Simulation summary

Mo3N4Ta2W [P4mm, tetragonal], (110) slab, 4.2 Å thick film by r²SCAN → workfunction 3.44 eV
CaYAuAg [F-43m], (110) surface, 5.0 Å film by rMS-RPBEl → workfunction 2.70 eV